* cubic dicalcium stannide (No. 225): r²SCAN density 3.08 g/cm³, energy above competing phases 12 meV/atom, cohesive energy 3.23 eV/atom [measured: Ca2Sn (Pnma): density = 3.47 g/cm³ (single crystal, 273 K)]
* monoclinic YSi2N3 (No. 14): r²SCAN density 4.06 g/cm³, energy above competing phases 69 meV/atom, cohesive energy 6.02 eV/atom
* rhombohedral NbRuIn2Sn3 (No. 160): r²SCAN density 8.17 g/cm³, energy above competing phases 274 meV/atom, cohesive energy 3.80 eV/atom, states at Fermi level 0.26 per eV per atom
* Li6O2(O2) (P-3m1): r²SCAN density 2.09 g/cm³, energy above competing phases 47 meV/atom, cohesive energy 3.84 eV/atom
* tetragonal FeCoAl3 (No. 99): r²SCAN density 5.39 g/cm³, energy above competing phases 15 meV/atom, cohesive energy 4.38 eV/atom, states at Fermi level 0.16 per eV per atom
* monoclinic Sc3Se5 (No. 3), no spin: r2SCAN+rVV10 density 4.54 g/cm³, cohesive energy 5.07 eV/atom
* rock-salt tin(II) telluride: r2SCAN+rVV10 density 6.46 g/cm³, energy above competing phases -39 meV/atom, cohesive energy 3.27 eV/atom, states at Fermi level 0.00 per eV per atom [measured: density = 6.5 g/cm³, cohesive energy = 568 kJ/mol (heats of formation)]
* tetragonal CuCF6 (No. 140): r2SCAN+rVV10 density 3.07 g/cm³, energy above competing phases 120 meV/atom, cohesive energy 3.99 eV/atom